{"formula": "CaNi4O8", "sg": "R-3m, rhombohedral", "case": "-3.6% (0001) biaxial strain, out-of-plane dimension fixed", "xc": "DFT-PBE", "magnetization M [μB/atom]": 0.14}
{"formula": "RuPBr", "sg": "P-6m2", "case": "at 1.5 GPa", "xc": "rVV10", "magnetization M [μB/atom]": 0.59}
{"formula": "iron phosphorus trisulfide (FePS3)", "sg": "C2/m, monoclinic", "case": "(001)-plane biaxial strain: +2.25%", "xc": "HSEsol", "magnetization M [μB/atom]": 0.80}
{"formula": "CrPtAs", "sg": "P-62m, hexagonal", "case": "same cell size and shape as CrNiAs", "xc": "DFT (LDA)", "magnetization M [μB/atom]": 0.94}
{"formula": "AlBi2FeO6", "sg": "R3, rhombohedral", "xc": "DFT-r2SCAN", "magnetization M [μB/atom]": 0.50}
{"formula": "Ni3Ga", "sg": "Pm-3m, cubic", "case": "same cell size and shape as Ni3Si", "xc": "DFT-PBEsol", "magnetization M [μB/atom]": 0.15, "lab value": "Ni3Ga (Pm-3m): saturation moment per atom = 0.029 μB (doped with 0.1 at.% Fe; printed per Fe atom, magnetization)"}
{"formula": "nickel oxide (NiO)", "sg": "Fm-3m, cubic", "case": "(001)-plane biaxial strain: +0.75%", "xc": "TPSS", "remark": "not the ground state", "magnetization M [μB/atom]": 0.98}
{"formula": "EuReBC", "sg": "Pmmn, orthorhombic", "xc": "PBE+U", "magnetization M [μB/atom]": 1.74}
{"formula": "CoCu3Al5", "sg": "P2/m", "case": "at 4 GPa", "xc": "DFT-PBEsol", "magnetization M [μB/atom]": 0.03}
{"formula": "Ta3Cr3Ga2", "sg": "Pmm2, orthorhombic", "xc": "optB88-vdW", "magnetization M [μB/atom]": 0.00}
{"formula": "IrNi2Cu", "sg": "I4/mmm, tetragonal", "xc": "optB88-vdW", "magnetization M [μB/atom]": 0.21}
{"formula": "Ta3Fe8Al", "sg": "P3m1, trigonal", "xc": "DFT-PBE", "magnetization M [μB/atom]": 0.00}